CoSb2-type IrN2, Be_N (site 1 of 2), 1 of 24 replaced / DFT (PBEsol) / substitution energy 1.8 eV
rhombohedral Y3Sc4N7 [R-3m, no. 166], Zr_Y (site 1 of 2), 1 of 9 replaced / SCAN+rVV10 (remark: doubtful: it includes the strain energy of another functional's geometry) / substitution energy -0.7 eV
cubic ZrV2O7 [Pa-3, no. 205], Ir_Zr, 1 of 4 replaced / optB88-vdW (remark: doubtful: it includes the strain energy of another functional's geometry) / substitution energy 9.3 eV
BaTiO3 [C2221], Cs substituting for Ba (site 1 of 2), 1 in 6 / DFT (r2SCAN) / substitution energy 5.6 eV
L12 TiAl3, Pb_Ti, 1 of 8 replaced / DFT (PBEsol) / substitution energy 3.8 eV
monoclinic ordered HfS1.2Se0.8 [C2/m, no. 12], Sb_Se (site 1 of 2), 1 of 12 replaced / r²SCAN+D3(BJ) / substitution energy 3.0 eV
B2 NiAl [Pm-3m, no. 221], Ru_Ni, 1 of 16 replaced / DFT (PBEsol) / substitution energy 0.0 eV
Ruddlesden-Popper Ba2ZrO4 [I4/mmm, no. 139], Hf_Ba, 1 of 10 replaced / optB88-vdW (remark: doubtful: it includes the strain energy of another functional's geometry) / substitution energy 3.1 eV
1T-PtSe2 [P-3m1], Cd substituting for Pt, 1 in 9 / SCAN+rVV10 / substitution energy 1.2 eV
monoclinic HfNb2C2 [C2/m, no. 12], Zr_Hf, 1 of 7 replaced / DFT (LDA) (remark: doubtful: it includes the strain energy of another functional's geometry) / substitution energy 0.1 eV
hexagonal WMo2CrN4 [P-6m2, no. 187], P_N (next to 3 Mo and 3 W), 1 of 16 replaced / hybrid DFT (HSE06) (remark: doubtful: the cells may differ in a second way, such as a distortion that only some of them made, so their differences needn't come from the stated change) / substitution energy 2.5 eV
cubic YCu6O8 [Fm-3m, no. 225], B_O, 1 of 32 replaced / DFT (r2SCAN) / substitution energy -0.1 eV
tetragonal HfNi2Si2 [I4/mmm, no. 139], Mn_Si, 1 of 10 replaced / DFT (r2SCAN) / substitution energy 2.3 eV
In2Ge2O7 [Fd-3m], Y substituting for In, 1 in 8 / DFT (r2SCAN) / substitution energy -5.6 eV
monoclinic Y3Sc2In3N8 [Cm, no. 8], Zr_Sc (site 2 of 2), 1 of 4 replaced / DFT (PBEsol) / substitution energy 0.0 eV
monoclinic ScBiS3 [P21/m, no. 11], Sb_S (next to 3 Bi), 1 of 24 replaced / DFT (PBEsol) / substitution energy 1.8 eV
Al5N4As [Cm], Sn substituting for Al (next to 4 N), 1 in 15 / WC (remark: doubtful: it includes the strain energy of another functional's geometry) / substitution energy 4.4 eV
tetragonal ordered Ga0.4Al0.6P [I-4m2, no. 119], S_P (site 1 of 3), 1 of 25 replaced / r²SCAN+rVV10 (remark: doubtful) / substitution energy 0.2 eV
L10 VIr, Al_V, 1 of 16 replaced / hybrid DFT (HSE06) / substitution energy -0.8 eV
Mg4Pd5Cu [P4/mmm], Ag substituting for Pd (next to 4 Cu, 4 Mg and 6 Pd), 1 in 20 / DFT (PBEsol) / substitution energy 0.7 eV
NbPt9Ga2 [P4/mmm], Si substituting for Ga, 1 in 4 / PET-OMAD-S (machine-learned potential) / substitution energy 0.3 eV
tetragonal Mn3Si4 [I4/mmm, no. 139], Ge_Si (next to 8 Mn and 6 Si), 1 of 20 replaced / PET-OMat-S (machine-learned potential) / substitution energy 1.0 eV
rhombohedral In4Ga2AlP7 [R3m, no. 160], Cd_In (site 3 of 4), 1 of 12 replaced / r²SCAN+rVV10 / substitution energy 1.2 eV
Al3As2Sb [Pmn21], Sn substituting for Al (next to 4 As), 1 in 12 / r²SCAN+D3(BJ) (remark: doubtful) / substitution energy 1.8 eV